revTPSS predicts that Ti₄Hf₄C₅ [C2/m] (remark: doubtful: it includes the strain energy of another functional's geometry) has an energy relative to the composition-weighted average of Hf₈C₅ and Ti₈C₅ in their R3̄m forms of 30.26 meV/atom.